First-principles data

Crystal	Symmetry	Case	Method	Result
monoclinic Ba₂Cu₃AgO₄	#12	at 4.5 GPa	HSE06 hybrid DFT	d_max from Ba to its first coordination shell 2.888 Å; relative volume change -6.191 %
BaAl2SiSe6	P1	-1.2% biaxial strain in the (010) plane	HSE06 hybrid DFT	d_max from Ba to its first coordination shell 3.788 Å; strain component in the direction normal to (010) 0.707 %
Ba3Sn2O7	Cmmm	-	r2SCAN meta-GGA	d_max from Ba to its first coordination shell 2.935 Å
orthorhombic BaAl₂Se₂Te₂	#66	-2% uniaxial strain along [100]	r2SCAN meta-GGA	d_max from Ba to its first coordination shell 3.576 Å; average strain perpendicular to the loading direction 0.571 %
BaSr3Co2Pd2N2	Fmmm	-	r2SCAN meta-GGA	d_max from Ba to its first coordination shell 2.828 Å
monoclinic ordered Ba₂Si₀.₅Ge₀.₅S₂Se₂	#6	+1.5% uniaxial strain along [010]	r2SCAN meta-GGA	d_max from Ba to its first coordination shell 4.167 Å; average strain perpendicular to the loading direction -0.363 %
orthorhombic Ba₂Au₂Sn	#71	-3% biaxial strain in the (100) plane	r2SCAN meta-GGA	d_max from Ba to its first coordination shell 4.136 Å; strain component in the direction normal to (100) 2.974 %
monoclinic Ba₂HgO₂Br₂	#12	+1.2% uniaxial strain along [001]	r2SCAN meta-GGA	d_max from Ba to its first coordination shell 2.644 Å; average strain perpendicular to the loading direction -0.309 %
monoclinic Ba₃Sr₃As₂PBr₃	#8	+3.6% biaxial strain in the (010) plane	r2SCAN meta-GGA	d_max from Ba to its first coordination shell 3.638 Å; strain component in the direction normal to (010) -2.081 %
orthorhombic BaZnO₂	#63	-0.5% biaxial strain in the (001) plane	HSE06 hybrid DFT	d_max from Ba to its first coordination shell 2.758 Å; strain component in the direction normal to (001) 0.350 %
orthorhombic BaSi₂	-	-1% uniaxial strain along [010]	r2SCAN meta-GGA	d_max from Ba to its first coordination shell 3.926 Å; average strain perpendicular to the loading direction 0.308 %
Ba2MgIn3	Cm	at 0.5 GPa	r2SCAN meta-GGA	d_max from Ba to its first coordination shell 4.410 Å; relative volume change -1.531 %
orthorhombic BaIn₂	#74	+0.75% biaxial strain in the (001) plane	r2SCAN meta-GGA	d_max from Ba to its first coordination shell 4.413 Å; strain component in the direction normal to (001) -0.624 %
orthorhombic Ba₂Sr₃Pd	#71	-1.6% biaxial strain in the (001) plane	r2SCAN meta-GGA	d_max from Ba to its first coordination shell 4.861 Å; strain component in the direction normal to (001) 1.139 %
orthorhombic Ba₂ScO₃	#71	-	r2SCAN meta-GGA	d_max from Ba to its first coordination shell 2.843 Å
monoclinic BaSiP₂O₈	#12	-2% uniaxial strain along [010]	r2SCAN meta-GGA	d_max from Ba to its first coordination shell 2.946 Å; average strain perpendicular to the loading direction 0.811 %